Calculated properties

Si(111), with one OH on each top Si atom, reaction O-H* + SiMe3(NMe2) → O-SiMe3* + HNMe2 (first ligand exchange), 1.15 nm² supercell
functional: RPBE//r²SCAN+rVV10
remark: not checked against measurements
adsorption energy before reaction, E(adsorbed) − E(separated): 0.17 eV
reaction energy with both reactants and products at infinite separation: -0.38 eV
reaction energy ΔE, separated reactants → adsorbed products (before desorption): -0.21 eV
energy required to desorb the gaseous product: -0.17 eV

α-cristobalite SiO<sub>2</sub>(101) with single silanols (one OH per surface Si) at 4.9 per nm², reaction O-H* + BBr3 → O-BBr2* + HBr (first ligand exchange), 1.63 nm² supercell
functional: HSE06-D3(BJ)//r²SCAN+rVV10
remark: not checked against measurements
adsorption energy before reaction, E(adsorbed) − E(separated): -0.93 eV
reaction energy with both reactants and products at infinite separation: -0.80 eV
reaction energy from separated reactants to separated products, best site found: -0.85 eV
reaction energy ΔE, separated reactants → adsorbed products (before desorption): -1.25 eV
energy required to desorb the gaseous product: 0.45 eV

otherwise H-terminated Si(110), reaction AsH3(g) → AsH2* + H* (dissociative adsorption) at two bonded surface atoms (bare Ge and bare Ge), 1.25 nm² supercell
functional: HSE06-D3(BJ)//r²SCAN+rVV10 with a ωB97M-V cluster correction
remark: not checked against measurements
adsorption energy before reaction, E(adsorbed) − E(separated): -0.76 eV
overall reaction energy, from the separated reactants to the product: -2.00 eV

H-covered 2×2 InP(001) surface, reaction Al(CH3)3(g) + H* → Al(CH3)2* + CH4(g) (exchange with a surface group; the molecule's C atom bonds to the surface group's H atom, and the rest of the molecule stays on the surface) at a surface P atom, one hydrogen bonded to each dimer, in-plane cell area 1.39 nm²
functional: r²SCAN+rVV10
remark: not checked against measurements
adsorption energy before reaction, E(adsorbed) − E(separated): -1.11 eV
reaction energy with both reactants and products at infinite separation: -0.98 eV
reaction energy ΔE, separated reactants → adsorbed products (before desorption): -1.19 eV
energy required to desorb the gaseous product: 0.21 eV

adsorbate-free Si(001)-(2×1) with one C atom immediately below the reaction site, reaction SiH4(g) → SiH3* + H* (dissociative adsorption) at the two atoms of one dimer (bare Si and bare Si), 2.36 nm² supercell
functional: RPBE//r²SCAN+rVV10
remark: not checked against measurements
adsorption energy before reaction, E(adsorbed) − E(separated): 0.11 eV
overall reaction energy, from the separated reactants to the product: -1.86 eV

β-Si<sub>3</sub>N<sub>4</sub>(0001) terminated with 6.0 NH<sub>2</sub> and 6.0 NH groups per nm², reaction N-SiH2Cl* + NH3 → N-SiH2(NH2)* + HCl (co-reactant's ligand exchange; following N-H* + SiH2Cl2 → N-SiH2Cl* + HCl; the grafted Si is bonded to one NH of the surface), 1.50 nm² supercell
functional: ωB97M-V//r²SCAN+rVV10 with a CCSD(T) cluster correction
remark: not checked against measurements
adsorption energy before reaction, E(adsorbed) − E(separated): -0.28 eV
reaction energy with both reactants and products at infinite separation: 0.56 eV
reaction energy ΔE, separated reactants → adsorbed products (before desorption): 0.15 eV
energy required to desorb the gaseous product: 0.41 eV

Cl-terminated Ge(100)-(2×1), one Cl per dimer atom, etch step H(g) → H (on its neighbour Ge), with the surface's Ge-Ge parted (the first reaction of H• near the Ge-Ge back bond of (*Ge)2(*GeCl)GeCl), 1.28 nm² supercell
functional: r²SCAN+rVV10
remark: not checked against measurements
E<sub>ads</sub> of the reactant prior to reaction (more negative = stronger binding): -0.07 eV
reaction energy ΔE<sub>r</sub> from the isolated reactants to the product: -1.09 eV

fluorinated monoclinic HfO2(-111), with 18.3 F per nm², etch step *HfF5 + HCl(g) → *HfF5-Cl + H (on 1 F) (HCl splitting its H-Cl bond), 1.31 nm² cell
functional: r²SCAN+rVV10
remark: not checked against measurements; the surface is metastable, as it has a lower form
E<sub>ads</sub> of the reactant prior to reaction (more negative = stronger binding): -0.37 eV

pristine α-Al<sub>2</sub>O<sub>3</sub>(0001), reaction H2S → SH* + H* (dissociative adsorption), 1.37 nm² supercell
functional: HSE06-D3(BJ)//r²SCAN+rVV10
remark: not checked against measurements
adsorption energy before reaction, E(adsorbed) − E(separated): -1.07 eV
overall reaction energy, from the separated reactants to the product: -1.58 eV
reaction energy for the lowest-energy site found, from separated reactants to product: -1.69 eV

bare Cu(111), reaction SiH2Cl2 → SiH2Cl* + Cl* (dissociative adsorption), 0.88 nm² cell
functional: RPBE//r²SCAN+rVV10
remark: not checked against measurements
adsorption energy before reaction, E(adsorbed) − E(separated): 0.58 eV
overall reaction energy, from the separated reactants to the product: 0.37 eV
reaction energy for the lowest-energy site found, from separated reactants to product: 0.33 eV

otherwise H-covered Si(001)-2×1, with one Sn atom in the nearest like top site that isn't bonded to the site, reaction Si2H6(g) → SiH3* + SiH3* (dissociative adsorption) at the two atoms of one dimer (bare Si and bare Si), 2.36 nm² cell
functional: rev-vdW-DF2//r²SCAN+rVV10
remark: not checked against measurements
adsorption energy before reaction, E(adsorbed) − E(separated): -0.43 eV
overall reaction energy, from the separated reactants to the product: -2.49 eV

clean GaN(11-20) slab, reaction AlCl3(g) → AlCl2* + Cl* (dissociative adsorption; AlCl2 goes to the N atom and Cl to the Ga atom) at two bonded surface atoms (bare Ga and bare N), cell area 1.14 nm²
functional: RPBE//r²SCAN+rVV10
remark: not checked against measurements
E(pre-reaction complex) − E(surface) − E(gas-phase reactant): -1.88 eV
ΔE from reactants at infinite separation to product: -0.46 eV